Computed values

K₂AuP (Cmcm) by PBE → theoretical band gap 0.93 eV